When ordered KLiMg0.5Zn0.5Te2 (space group Cm) is calculated with r2SCAN meta-GGA, the density ρ is 3.764 g/cm3, the mean NN distance is 2.860 Å, the length of lattice vector a is 18.47 Å, the unit-cell parameter b is 4.598 Å, the length of lattice vector c is 7.968 Å and the ∠(a, c) of the conventional cell is 115.5 °.
We ran r2SCAN meta-GGA on ZrRuGa (space group P-62m) and found that its density ρ is 8.811 g/cm3, its mean NN distance is 2.619 Å, its length of lattice vector a is 7.073 Å, its length of lattice vector c is 3.420 Å and its average distance from the Zr site to its 13 nearest neighbors is 2.977 Å.
We ran r2SCAN meta-GGA on ZrPd2Ag (space group I4/mmm) and found that its density ρ is 10.25 g/cm3, its mean NN distance is 2.853 Å, its length of lattice vector a is 4.104 Å, its length of lattice vector c is 7.927 Å and its average distance from the Ag site to its 12 nearest neighbors is 2.869 Å.
When BaS2O6 (space group R3) is calculated with r²SCAN+D3(BJ), the density ρ is 2.826 g/cm3, the mean NN distance is 1.598 Å, the length of lattice vector a is 6.205 Å and the average distance from the Ba site to its 6 nearest neighbors is 2.713 Å.
We ran r2SCAN meta-GGA on Ca3Sc4O9 (space group R3) and found that its density ρ is 3.567 g/cm3, its mean NN distance is 2.107 Å, its length of lattice vector a is 5.524 Å, its length of lattice vector c is 23.47 Å and its average Ca-site bond length (first coordination sphere) is 2.386 Å.
We ran r2SCAN meta-GGA on ScPd5Al4 (space group P4/mmm) and found that its density ρ is 7.632 g/cm3, its mean NN distance is 2.650 Å, its length of lattice vector a is 3.077 Å, its length of lattice vector c is 15.74 Å and its average distance from the Sc site to its 14 nearest neighbors is 3.010 Å.
When SnSe (orthorhombic distorted rock salt, Pnma) is measured, the density is 6.18 g/cm³ (300 K). We ran r²SCAN+rVV10 on SnSe (space group I4/m) and found that its density ρ is 5.048 g/cm3, its mean NN distance is 2.701 Å, its length of lattice vector a is 11.56 Å, its length of lattice vector c is 3.893 Å and its average distance between Sn and its 3 nearest neighbours is 2.749 Å.
When Y3PdZn2 (space group P4/mmm) is calculated with r2SCAN meta-GGA, the density ρ is 6.293 g/cm3, the mean NN distance is 3.048 Å, the length of lattice vector a is 3.546 Å, the length of lattice vector c is 10.57 Å and the average distance from the Pd site to its 8 nearest neighbors is 3.037 Å.
When Mo2IrNiCu2Al2 (space group P-4m2) is calculated with r2SCAN meta-GGA, the density ρ is 9.625 g/cm3, the mean NN distance is 2.583 Å, the length of lattice vector a is 4.057 Å, the length of lattice vector c is 6.540 Å and the average distance from the Mo site to its 14 nearest neighbors is 2.776 Å.
When Hf2N2O (space group I4/mmm) is calculated with r2SCAN meta-GGA, the density ρ is 7.767 g/cm3, the mean NN distance is 2.016 Å, the length of lattice vector a is 3.981 Å, the length of lattice vector c is 10.82 Å and the average distance from the Hf site to its 5 nearest neighbors is 2.094 Å.
In experiments on GaN (wurtzite, P63mc), the density is 6.1 g/cm³ (300 K). When B1 GaN is calculated with r2SCAN meta-GGA, the density ρ is 7.417 g/cm3, the mean NN distance is 2.108 Å, the length of lattice vector a is 4.217 Å and the shortest distance between gallium and a neighbouring atom is 2.108 Å.
We ran r2SCAN meta-GGA on IrRhZnSn (space group F-43m) and found that its density ρ is 13.17 g/cm3, its mean NN distance is 2.697 Å, its length of lattice vector a is 6.229 Å and its average distance from the Sn site to its 8 nearest neighbors is 2.697 Å.
As measured, CuAlO2 (delafossite, R-3m) has a density of 5.06 g/cm³. When CuAlO2 (space group Pna21) is calculated with HSE06 hybrid DFT, the density ρ is 4.578 g/cm3, the mean NN distance is 1.835 Å, the length of lattice vector a is 5.294 Å, the unit-cell parameter b is 6.443 Å, the length of lattice vector c is 5.211 Å and the average distance from the Cu site to its 4 nearest neighbors is 2.152 Å.
When ordered Cd0.875Hg0.125Te (space group P3m1) is calculated with r2SCAN meta-GGA, the density ρ is 5.901 g/cm3, the mean NN distance is 2.840 Å, the length of lattice vector a is 4.634 Å, the length of lattice vector c is 30.38 Å and the average distance from the Te site to its 4 nearest neighbors is 2.841 Å.
We ran r2SCAN meta-GGA on WV2N (space group C2/m) and found that its density ρ is 10.57 g/cm3, its mean NN distance is 1.991 Å, its length of lattice vector a is 7.933 Å, its unit-cell parameter b is 4.296 Å, its length of lattice vector c is 2.789 Å and its ∠(a, c) of the conventional cell is 97.62 °.
When Ag2HgSiTe4 (space group I-42m) is calculated with r2SCAN meta-GGA, the density ρ is 6.271 g/cm3, the mean NN distance is 2.643 Å, the length of lattice vector a is 6.323 Å, the length of lattice vector c is 12.65 Å and the average distance from the Hg site to its 4 nearest neighbors is 2.891 Å.